Zn2InO2(BO3) (Pbam) by r2SCAN meta-GGA => formation energy -1.96 eV per atom
AgAuTe (Cmcm) by HSE06 hybrid DFT => formation energy -0.13 eV per atom
CsCu2Si (R-3m) by r2SCAN meta-GGA => formation energy -0.06 eV per atom
Ba2PtCl2 (P-3m1) by r2SCAN+D3 => formation energy -2.01 eV per atom
Sr2Ge2SeS3 (P21) by r2SCAN meta-GGA => formation energy -1.37 eV per atom
Ca2GaAlSi2 (P-6m2) by r2SCAN+rVV10 => formation energy -0.50 eV per atom
HgPb5Bi2 (I4/mmm) by r2SCAN+rVV10 => formation energy 0.02 eV per atom
Sn3Se2S4 (P-3m1) by r2SCAN+rVV10 => formation energy -0.49 eV per atom
GaSF (P-6m2) by DFT (PBE) => formation energy -1.32 eV per atom
La4Pt2Au (C2/c) by r2SCAN meta-GGA => formation energy -0.98 eV per atom
NaAuAl (Pnma) by r2SCAN meta-GGA => formation energy -0.40 eV per atom
PbHfO4 (Pca21) by r2SCAN meta-GGA => formation energy -2.36 eV per atom
LiSeH (Cc) by r2SCAN+rVV10 => formation energy -0.73 eV per atom
Mg3AuCd3Ga2 (P-62m) by r2SCAN meta-GGA => formation energy -0.17 eV per atom
K2Cu3S3 (P-62m) by r2SCAN meta-GGA => formation energy -0.73 eV per atom
MgZrO3 (R3c) by r2SCAN+rVV10 => formation energy -3.44 eV per atom
CaCdPCl (P-3m1) by r2SCAN+rVV10 => formation energy -1.48 eV per atom
Cs2PtF4 (P4/mmm) by r2SCAN+rVV10 => formation energy -2.34 eV per atom
Ca3CCl (Pm-3m) by r2SCAN meta-GGA => formation energy -0.45 eV per atom
BaSrNH (R-3m) by r2SCAN+rVV10 => formation energy -0.77 eV per atom
MnBr2 (I-42d) by r2SCAN+U => formation energy -1.21 eV per atom [expt.: MnBr2 (trigonal, P-3m1): formation enthalpy -379 kJ/mol, or -1.31 eV/atom (298 K)]
TaWTe2 (P-6) by rev-vdW-DF2 => formation energy -0.05 eV per atom
ScPtSi (Pnma) by DFT (PBE) => formation energy -1.19 eV per atom
BaAlI7 (P-421m) by r2SCAN+rVV10 => formation energy -0.98 eV per atom
ThHg2 (P6/mmm) by DFT (PBEsol) => formation energy -0.39 eV per atom
BaAgBi (P63/mmc) by r2SCAN meta-GGA => formation energy -0.80 eV per atom
AuZnAl (F-43m) by r2SCAN meta-GGA => formation energy -0.31 eV per atom
Ca2SnGeTe4 (Cmc21) by r2SCAN meta-GGA => formation energy -1.02 eV per atom
Zr3I2Br4 (Cm) by vdW-DF-cx => formation energy -1.22 eV per atom
LuYTl2 (Fm-3m) by r2SCAN meta-GGA => formation energy -0.38 eV per atom
SnGeO3 (R-3) by r2SCAN meta-GGA => formation energy -1.67 eV per atom
KGeSiH (P63mc) by r2SCAN meta-GGA => formation energy -0.18 eV per atom